First-principles data

According to r2SCAN, PdPt2F9 (P321) (remark: doubtful: it includes the strain energy of another functional's geometry) has an energy of mixing ΔE_mix (reference states: PdF3 and PtF3, both in space group P321) of -72.75 meV atom⁻¹.